{"formula": "yttrium monosilicide", "sg": "Cmcm, No. 63", "case": "Si interstitial (Si_i), most favourable hollow-site position identified, excluding dumbbell configurations", "xc": "RPBE + dilute-defect thermodynamics", "remark": "not checked against measurements", "effective defect formation energy E_f,eff from the local Arrhenius slope of concentration at 300 °C, stoichiometric compound [eV]": 2.93, "apparent activation energy of defect formation at 300 °C for a 0.2 at.% Si excess [eV]": 1.68, "apparent activation energy of defect formation at 300 °C for a 0.2 at.% Y excess [eV]": 4.86}
{"formula": "gaseous Ge(O)H", "case": "name: hydridooxogermanium", "xc": "binary-encounter-Bethe (BEB) theory on Hartree-Fock orbitals with an ωB97M-V threshold", "remark": "not checked against measurements; its ionization threshold is unsure", "electron-impact total ionization cross section (TICS) at 10 eV [Å²]": 0.0288, "electron-impact total ionization cross section (TICS) at 12 eV [Å²]": 0.413, "electron-impact total ionization cross section (TICS) at 15 eV [Å²]": 0.993, "electron-impact total ionization cross section (TICS) at 20 eV [Å²]": 2.09, "electron-impact total ionization cross section (TICS) at 30 eV [Å²]": 3.62, "electron-impact total ionization cross section (TICS) at 50 eV [Å²]": 4.73}
{"formula": "ZnBr adsorbed on W(110)", "xc": "optB88-vdW//rev-vdW-DF2", "remark": "the same calculation in rev-vdW-DF2 missed its lab check; some starts fell apart, so it may be short-lived", "E_form (ref. Zn(s), HBr(g), H2(g)) [eV]": -2.14}
{"formula": "reaction CH3C(CH2)CH3* → CH3C(CH2)CH2* + H* on Al-terminated RuAl(100) precovered with 1.9 tmm per nm²", "case": "1.07 nm² cell, tmm: trimethylenemethane", "xc": "harmonic transition-state theory on RPBE//rev-vdW-DF2", "lg(k_rev/s⁻¹) at 300 °C, site-normalised, unit coverages": 0.7}
{"formula": "atomic F adsorbed on bare WC(0001), ending in W", "case": "1.14/nm² coverage", "xc": "RPBE", "remark": "the same calculation in r2SCAN+rVV10 missed its lab check", "adsorption energy E_ads (negative = exothermic) [eV]": -4.66, "ΔE_ads relative to ½ F2(g) [eV]": -3.68}
{"formula": "tetragonal zirconium trialuminide", "sg": "I4/mmm", "case": "Cl-for-Al substitution, D0_23-ordered, aluminum site at Wyckoff 4c", "xc": "r²SCAN", "point-defect relaxation volume from a 200-site supercell calculation [Å3]": 5.8, "separation between the defect atom and its nearest Al neighbour [Å]": 2.65, "off-center displacement of the Cl defect atom [Å]": 0.51, "Bader charge on the Cl point-defect atom [e]": -0.99}
{"formula": "gas-phase DEA reaction ReI5 + e⁻ → ReI4⁻ + I", "xc": "B2GP-PLYP-D3(BJ)//ωB97X-D3(BJ)", "remark": "not checked against measurements", "thermochemical threshold Eth(0 K) [eV]": -1.25}
{"formula": "a-InZnO (In:Zn = 1:1)", "case": "O atom (bonded to 3 In and 1 Zn at 1.90 to 2.32 Å), pristine structure from quench run 2", "xc": "r²SCAN", "remark": "such values missed their lab check; a learned potential made the glass", "nuclear quadrupole coupling constant C_Q of ¹⁷O [MHz]": 1.46, "quadrupole asymmetry parameter η": 0.40}